We ran r2SCAN meta-GGA on (111) cleavage with Mn replacing Cu atoms at the fracture plane in Cu (Fm-3m, No. 225) (18.09 Mn per nm² or 1 per primitive cell of the plane, neutral cell, cut between atomic planes 2.06 Å apart) (remark: not checked against measurements) and found that its W_sep(with Mn) − W_sep(pure) per Mn atom for rigid cleavage is 0.09 eV, its ideal cleavage strength (rigid separation) is 23.8 GPa and its relative shift of the maximum traction from the pure-crystal value is 7.1 %.